[PBE+D3(BJ)] orthorhombic La4S3Se3 (Pmc21): bulk modulus = 68 GPa
[PBE] AlB2-type MnB2, neutral Mn vacancy, 24-atom supercell: mean outward shift of the defect site's first shell of neighbours = -0.038 Å, largest shift of a host atom = 0.045 Å
[r2SCAN+rVV10] tetragonal SnPb3O4 (I4mm): volume = 19 Å³/atom
[PET-MAD-S 1.6 (machine-learned potential)] tetragonal Al5In2GaAs8 (I-4m2): volume = 24 Å³/atom
[r2SCAN] monoclinic In3GaP4 (Cm), (010) facet, 6.1-Å-thick slab: surface energy = 0.7 J/m2
[PBEsol] monoclinic Li2GaAlO4 (C2/m), (010) facet, 5.7-Å-thick slab: surface energy = 1.8 J/m2
[MACE-MPA-0+D3(BJ) (machine-learned potential)] monoclinic BiSbSeTe2 (P21/m): lowest optical phonon at the zone centre (negative if imaginary) = 44.89 cm⁻¹
[PBEsol] SnGeHf2O6, two-dimensional structure (remark: doubtful): electron affinity = 2.8 eV
[PBEsol] InGaAlP3 (P3m1), Ge substituting for In, 1 in 4 (remark: doubtful): net spin moment of the cell = 0.000 μB, largest spin moment on one atom = 0.000 μB
[LDA] triclinic Hf2ZrNb2S10 (P1), neutral Hf on the Nb site (site 1 of 2), 30-atom simulation cell, with respect to the elemental phases (remark: doubtful: it includes the strain energy of another functional's geometry): formation energy = -1.7 eV
[PBE] orthorhombic HfZrO4 (Cmmm), Y incorporated on the Zr sublattice, substituted fraction x = 1/4: theoretical widest gap near the Fermi level = 3.939 eV, theoretical gap between filled and empty levels = 0.000 eV
[SCAN] ZrTa2C3 (P-3m1), (10-10) surface, 5.5 Å film: density of states within about 0.2 eV of the Fermi level = 0.466 states/eV per atom
[PBE] TiNbRu4Al2 (R-3m), neutral Al vacancy, 32-atom cell, from the pure elements (remark: doubtful: it includes the strain energy of another functional's geometry): formation energy = 4.9 eV
[PBE] MnP-type PtGe (Pnma), (001) surface, 6.2 Å film (remark: doubtful): density of states within about 0.2 eV of the Fermi level = 0.504 states/eV per atom
[r2SCAN] InGaAs2 (P3m1): lattice constant a = 4.151 Å, lattice constant c = 6.864 Å
[PBE] orthorhombic TiRuSi (Pnma), (001) facet, 10.9-Å-thick slab: mean distance to the nearest neighbour = 2.449 Å, distance between the film's outermost nuclei = 9.380 Å, shortest distance between two atoms = 2.326 Å
[PBEsol] triclinic WSnTe2Se2 (P-1): formation energy = -0.1 eV/atom
[r2SCAN] Al6PSb5 (Pm): density = 3.982 g/cm³, mean distance to the nearest neighbour = 2.573 Å, lattice constant a = 7.424 Å, lattice constant b = 4.289 Å, lattice constant c = 10.50 Å, β of the conventional cell = 90.04 °
[LDA] In3GaS4, sheet (remark: doubtful): ionization potential = 6.6 eV
[HSE06] tetragonal Sc3GaN4 (I4/mmm), (100) facet, 4.5-Å-thick slab: theoretical smallest direct gap = 2.473 eV
[PBE+D3] trigonal GaAlN2 (P3m1), (11-20) facet, 4.7-Å-thick slab: ionization potential = 5.4 eV
[r2SCAN] tetragonal In4PbTe3 (I4/mcm), Br incorporated on the Te sublattice (10-fold site), with 16.7% bromine: theoretical gap between filled and empty levels = 0.000 eV
[AM05] tetragonal In4SbAs2P (P-42m) (remark: doubtful: it includes the strain energy of another functional's geometry): energy of mixing from In4As3P and In4Sb3P in the P-43m structure = 13.34 meV/atom
[PET-OMAD-S (machine-learned potential)] monoclinic In6As5Sb (Cm): volume = 29 Å³/atom